At the r2SCAN level, intermetallic CoNiCu (11-20) in P3m1 (6.2 Å thick film) (remark: doubtful: it includes the strain energy of another functional's geometry) shows a surface energy per unit area of 2.2 J m⁻².

At the PBEsol level, a neutral Si vacancy (site 2 of 4) in TiTaSi4 in Amm2 (30-atom cell, from the pure elements) shows a formation enthalpy of -0.2 eV.

At the MACE-MPA-0+D3(BJ) (machine-learned potential) level, BaCaHf2O6 in I-42m shows an average volume per atom of 14 A^3/atom.

At the PBE0@PBE level, a sheet of ordered W$_{0.5}$Mo$_{0.5}$S$_2$ in Pmma (2L) shows an ionization energy of 5.9 eV.

According to revPBE, substitutional Sn on the Ta site (SnTa) in ordered Ta$_{0.5}$Nb$_{0.5}$C in P3m1 (1/9 substitution) (remark: doubtful: it includes the strain energy of another functional's geometry) has an energy of substitution of 3.3 eV.

According to LDA, Sc$_2$PBr$_2$Cl in Pmmm has a N(E) within ~0.4 eV of E$_F$ of 0.344 states/eV per atom, a polycrystalline shear modulus in the Voigt-Reuss-Hill approximation of 39.38 GPa, a Hill Young's modulus E$_H$ of 99.40 GPa and a highest zone-center phonon frequency of the computed cell of 286.8 cm-1.

At the HSE03 level, a sheet of BiSb7Te12 in R3m (2 layers) shows an E$_{vac}$ − E$_{CBM}$ of 4.2 eV.

According to rVV10, Ga substituting for Mn in H4FeMnO4 in P2/m (1 in 4) (remark: not the ground state) has an energy of substitution of 0.3 eV.

According to PBE, the (100) surface of Ag3Cl2Br in Immm (6.0 Å film) has a theoretical bandgap of 0.7 eV.

At the r²SCAN+rVV10 level, a (010) slab of hafnium titanium nitride HfTiN in Cmmm (3.7 Å thick film) (remark: doubtful: it includes the strain energy of another functional's geometry) shows a surface energy per unit area of 2.9 J m⁻².

At the rev-vdW-DF2 level, SnPbSSe (11-20) in R3m (4.2 Å thick film) (remark: doubtful: it includes the strain energy of another functional's geometry) shows a surface energy per unit area of 0.3 J m⁻².

At the PBE level, molybdenum mononitride (11-20) in P6$_3$/mmc (7.1 Å thick film) shows an electron work function of 4.0 eV. As measured, MoN (phase not stated) has a work function of 5.33 eV (capacitor top electrode material).

At the PBE level, a neutral In vacancy (VIn) (site 3 of 3) in indium gallium aluminum arsenide In$_3$Ga$_2$AlAs$_6$ in P3m1 (36-atom simulation cell) (remark: doubtful) shows a net magnetic moment of the simulation cell (spin only) of 0.000 μB and a highest spin moment of any atom of 0.000 μB.

At the r2SCAN level, intermetallic PdCdHgAl in Pm (remark: doubtful: it includes the strain energy of another functional's geometry) shows an enthalpy of formation of -0.2 eV atom⁻¹.

According to PBE, a (11-20) slab of hafnium tungsten nitride HfWN$_2$ in P-6m2 (7.4 Å thick film) has an electron work function of 4.2 eV.

At the PBE level, ullmannite-type PdSbS (001) (12.5 Å thick film) shows an E$_{vac}$ − E$_{CBM}$ of 4.8 eV.

According to PW91, intermetallic TiCd in P4/nmm (remark: doubtful) has an avg. Fermi velocity v$_F$ of 3.715 10⁵ m/s.

According to PBEsol, the yttrium scandium nitride YSc$_2$N$_3$ in Cmcm has a theoretical bandgap of 0.0 eV.

At the AM05 level, a neutral Y vacancy (VY) in intermetallic YGa$_3$ in P6$_3$/mmc (24-atom supercell, Ga-rich conditions) (remark: doubtful: it includes the strain energy of another functional's geometry) shows a formation enthalpy of 0.9 eV.

According to r2SCAN, AlIn5PNAs3Sb in P1 has an enthalpy of formation of -0.3 eV atom⁻¹.

According to TPSS, a sheet of 2H-tin disulfide in P-3m1 (1 ML) has a theoretical minimum direct band gap of 1.950 eV. Experimentally, bulk SnS2 (CdI2 type, P-3m1) has a smallest direct gap of 2.88 eV (single crystal, forbidden direct transitions, optical absorption).

According to r2SCAN, the (010) surface of Cu2NiSn in P21/m (6.4 Å film) has a N(E) within ~0.2 eV of E$_F$ of 0.490 states/eV per atom.

According to HSE06@PBE, corundum-type indium sulfide (0001) (11.7 Å thick film) has a theoretical bandgap of 1.7 eV. In the lab, bulk In2S3 (β, I41/amd) shows a band gap of 2.1 eV (indirect).

At the WC level, a (010) film of intermetallic CoFe (≈12-Å-thick layer, film plane {110} in the underlying cubic frame, outermost Fe exchanged for W) shows a N(E) within ~0.2 eV of E$_F$ of 1.210 states/eV per atom, a near-E$_F$ spin polarization of -40.15 % and a highest spin moment of any atom of 2.545 μB.

According to HSE06@PBE, aluminum nitride (10-10) (8.1 Å thick film) has a theoretical minimum direct band gap of 3.809 eV. Measurements on bulk AlN (2H, P63mc) find a band gap of 6.2 eV (direct).

According to LDA, a sheet of MoAsF in R3m (2L) has a cleaving energy of 0.2 J m⁻².

At the AM05 level, a (11-20) slab of scandium tantalum niobium nitride Sc$_2$TaNbN$_4$ in P-6m2 (7.7 Å thick film) (remark: doubtful: it includes the strain energy of another functional's geometry) shows a surface energy per unit area of 3.2 J m⁻².

At the PBE level, AlCuSiSe$_4$ in C2 shows a length of lattice vector a of 7.776 Å, a unit-cell edge length b of 10.81 Å and a unit cell dimension c of 8.004 Å.

At the PBEsol level, intermetallic Fe$_3$Co (010) in Cmmm (4.0 Å thick film) shows a surface energy per unit area of 2.7 J m⁻².

According to MACE-MPA-0 (machine-learned potential), NiAl2 in Immm has an enthalpy of formation of -0.4 eV atom⁻¹.

According to PET-OMat-S (machine-learned potential), vanadium dioxide (001) in Pnma (8.4 Å thick film) has a surface energy per unit area of 0.8 J m⁻².

According to PBEsol, ordered Hf$_{0.5}$Zr$_{0.5}$N in P-6m2 has a length of lattice vector a of 3.143 Å and a unit cell dimension c of 5.414 Å.